Computed values

Formula & Case & Theory & Remark & Core-level C 1s binding-energy shift (relative to C bonded to 3 H and C in gaseous Hf(NEt2)4) [eV] \\
\hline
hydroxylated monoclinic HfO2 (-111) facet with 2.3 terminal OH and 2.3 μ-OH groups per nm² & C atom (in C16H41HfN4; bonded to 3 H and C; one of 8 alike) of reacted Hf(NEt2)4 (turned into C16H41HfN4 (with H from the slab, on O)), areal coverage of 0.57 per square nanometer & PBEsol ΔSCF on r2SCAN+rVV10 geometries & not checked against measurements; other products may be lower & -0.66 \\